Calculated properties

[PET-OMAD-S (machine-learned potential)] ReNbSi₄ (C2/m, #12), (001) plane strained biaxially by +2.4%, remaining dimensions unchanged: energy relative to the unstrained cell = 21.86 meV/atom, mean in-plane stress, positive in tension = 10.15 GPa
[HSE06@PBE] AgNbO3 (P4/mbm), +2% biaxial strain in the (001) plane: theoretical band gap = 2.91 eV [experimental value: unstrained AgNbO3 (perovskite): band gap 2.7 eV (approximate value)]
[SevenNet-l3i5 (machine-learned potential)] VCo₂Li₃O₆ (C2/m, #12), -1% [010] uniaxial strain: energy relative to the unstrained cell = 0.368 meV/atom, uniaxial stress, positive in tension = -1.393 GPa
[HSE06@PBE] Mg₂GeO₂Se₂ (Cm, #8), -1.5% [010] uniaxial strain: theoretical band gap = 1.57 eV
[DFT (PBEsol)] AlInMgO₄ (Imma, #74), -1% [001] uniaxial strain: lattice constant a = 5.946 Å, lattice constant b = 6.155 Å, lattice constant c = 8.529 Å, density = 4.896 g/cm³, mean distance to the nearest neighbour = 1.974 Å, shortest distance from Al to its first shell of neighbours = 1.909 Å
[MACE-MPA-0 (machine-learned potential)] Zn₇CdO₈ (Amm2, #38) (remark: without LO-TO splitting): highest zone-center phonon frequency = 521 cm⁻¹
[r²SCAN+SOC] Ti3NbO8 (P2/m), -1.5% biaxial strain in the (100) plane: theoretical band gap = 0.00 eV
[DFT (PBE)] Ba₂AsVO₆ (P4/mmm, #123): volume = 13.3 Å³ per atom